First-principles data

corundum (aluminum oxide), defect pair of a missing aluminum atom and aluminum-site hafnium (VAl–HfAl), charge 0, spin 1, about C1 symmetry, nucleus: Al with 6 O at 1.83 to 1.96 Å, 1.88 Å from the atom with the most spin by HSE (remark: the isotropic part lacks core polarization) → a_iso(²⁷Al) -9.77 MHz, ²⁷Al dipolar hyperfine coupling b (A∥ = a_iso + 2b) 0.69 MHz
wurtzite aluminum nitride (P63mc), defect pair of aluminum-site titanium and nitrogen-site carbon (TiAl–CN), charge -1, spin 1/2, about Cs symmetry, nucleus: Al with 4 N at 1.87 to 1.90 Å, 3.03 Å from the atom with the most spin, mean of 2 alike by PBEsol on HSE06 geometries (remark: the isotropic part lacks core polarization) → a_iso(²⁷Al) 21.1 MHz, ²⁷Al dipolar hyperfine coupling b (A∥ = a_iso + 2b) 0.64 MHz